{"formula": "CdSiAsP", "sg": "I212121, No. 24", "xc": "r2SCAN", "mass density [g/cm³]": 4.55, "formation energy with respect to competing phases [meV atom⁻¹]": 7, "cohesive energy Ec [eV/atom]": 3.24}
{"formula": "AlCo4Fe", "sg": "C2/m, No. 12", "xc": "r2SCAN", "mass density [g/cm³]": 7.72, "formation energy with respect to competing phases [meV atom⁻¹]": 58, "cohesive energy Ec [eV/atom]": 4.73, "D(EF) [per eV per atom]": 0.73}
{"formula": "Ag2KCl3", "sg": "P-3m1, No. 164", "xc": "r²SCAN+rVV10", "mass density [g/cm³]": 4.29, "formation energy with respect to competing phases [meV atom⁻¹]": 24, "cohesive energy Ec [eV/atom]": 3.05}
{"formula": "CuSr2O3", "sg": "Immm, No. 71", "xc": "r²SCAN+U", "mass density [g/cm³]": 5.47, "formation energy with respect to competing phases [meV atom⁻¹]": -30}
{"formula": "FePt2Be", "sg": "I4/mmm", "xc": "r2SCAN", "mass density [g/cm³]": 14.51, "formation energy with respect to competing phases [meV atom⁻¹]": 110, "cohesive energy Ec [eV/atom]": 5.42, "D(EF) [per eV per atom]": 0.22}
{"formula": "Be2Ti3Si3", "sg": "Cmcm, No. 63", "xc": "r2SCAN", "mass density [g/cm³]": 3.95, "formation energy with respect to competing phases [meV atom⁻¹]": 26, "cohesive energy Ec [eV/atom]": 5.07, "D(EF) [per eV per atom]": 0.29}
{"formula": "PuCdO4", "sg": "Cmmm, No. 65", "xc": "r2SCAN", "mass density [g/cm³]": 8.34, "formation energy with respect to competing phases [meV atom⁻¹]": -3, "cohesive energy Ec [eV/atom]": 4.83}
{"formula": "cubic V3Si", "xc": "r2SCAN", "mass density [g/cm³]": 5.87, "formation energy with respect to competing phases [meV atom⁻¹]": -38, "cohesive energy Ec [eV/atom]": 5.18, "D(EF) [per eV per atom]": 1.21, "observed": "density = 5.7 g/cm³ (A15)"}
{"formula": "WVO4", "sg": "Pbcn, No. 60", "xc": "r²SCAN+U+rVV10", "mass density [g/cm³]": 7.84, "formation energy with respect to competing phases [meV atom⁻¹]": 47, "D(EF) [per eV per atom]": 0.06}
{"formula": "AuAl", "sg": "Pnma", "xc": "r2SCAN", "mass density [g/cm³]": 10.77, "formation energy with respect to competing phases [meV atom⁻¹]": 5, "cohesive energy Ec [eV/atom]": 3.91, "D(EF) [per eV per atom]": 0.23, "observed": "AuAl (monoclinic B31, P21/m): density = 10.7 g/cm³"}
{"formula": "PrInO3", "sg": "Pnma", "xc": "r²SCAN+rVV10", "mass density [g/cm³]": 7.34, "formation energy with respect to competing phases [meV atom⁻¹]": -40}
{"formula": "CoCe3Ge3", "sg": "Imm2, No. 44", "xc": "r2SCAN", "mass density [g/cm³]": 7.16, "formation energy with respect to competing phases [meV atom⁻¹]": 52, "cohesive energy Ec [eV/atom]": 4.74, "D(EF) [per eV per atom]": 1.06}
{"formula": "V6Ni4O15", "sg": "C2/c, No. 15", "xc": "r2SCAN", "mass density [g/cm³]": 5.36, "formation energy with respect to competing phases [meV atom⁻¹]": 21, "cohesive energy Ec [eV/atom]": 5.75}
{"formula": "FeMnAs", "sg": "P-62m, No. 189", "xc": "r2SCAN", "mass density [g/cm³]": 7.26, "formation energy with respect to competing phases [meV atom⁻¹]": 91, "cohesive energy Ec [eV/atom]": 3.79, "D(EF) [per eV per atom]": 0.40}
{"formula": "GaBaSi5O2N7", "sg": "P1, No. 1", "xc": "r2SCAN", "mass density [g/cm³]": 4.00, "formation energy with respect to competing phases [meV atom⁻¹]": 16, "cohesive energy Ec [eV/atom]": 5.84}
{"formula": "ZnBeGe2N4", "sg": "I-4", "xc": "r2SCAN", "mass density [g/cm³]": 5.59, "formation energy with respect to competing phases [meV atom⁻¹]": 38, "cohesive energy Ec [eV/atom]": 4.54}
{"formula": "Na2GeO3", "sg": "Cmc21, No. 36", "xc": "r2SCAN", "mass density [g/cm³]": 3.37, "formation energy with respect to competing phases [meV atom⁻¹]": -57, "cohesive energy Ec [eV/atom]": 4.36, "observed": "density = 3.31 g/cm³ (295 K)"}
{"formula": "Al10Fe2Ce", "sg": "Cmcm, No. 63", "xc": "r2SCAN", "mass density [g/cm³]": 4.27, "formation energy with respect to competing phases [meV atom⁻¹]": -5, "cohesive energy Ec [eV/atom]": 4.09, "D(EF) [per eV per atom]": 0.25}
{"formula": "AuCaSb", "sg": "P63mc, No. 186", "xc": "r2SCAN", "mass density [g/cm³]": 7.90, "formation energy with respect to competing phases [meV atom⁻¹]": -105, "cohesive energy Ec [eV/atom]": 3.61, "D(EF) [per eV per atom]": 0.02}
{"formula": "MgAg2SiSe4", "sg": "I-42m, No. 121", "xc": "r²SCAN+rVV10", "mass density [g/cm³]": 4.89, "formation energy with respect to competing phases [meV atom⁻¹]": 54, "cohesive energy Ec [eV/atom]": 3.54}
{"formula": "HoAs", "sg": "Fm-3m, No. 225", "xc": "r2SCAN", "mass density [g/cm³]": 8.28, "formation energy with respect to competing phases [meV atom⁻¹]": -299, "D(EF) [per eV per atom]": 0.08}
{"formula": "Ga4Co2Mn", "sg": "P4/mmm, No. 123", "xc": "r2SCAN", "mass density [g/cm³]": 7.85, "formation energy with respect to competing phases [meV atom⁻¹]": 31, "cohesive energy Ec [eV/atom]": 3.62, "D(EF) [per eV per atom]": 0.34}
{"formula": "Zr6Co7Al16", "sg": "Fm-3m", "xc": "r2SCAN", "mass density [g/cm³]": 5.34, "formation energy with respect to competing phases [meV atom⁻¹]": 4, "cohesive energy Ec [eV/atom]": 4.87, "D(EF) [per eV per atom]": 0.46}
{"formula": "ZrFe5Si3", "sg": "P4/mmm", "xc": "r2SCAN", "mass density [g/cm³]": 6.45, "formation energy with respect to competing phases [meV atom⁻¹]": 13, "cohesive energy Ec [eV/atom]": 5.18, "D(EF) [per eV per atom]": 0.42}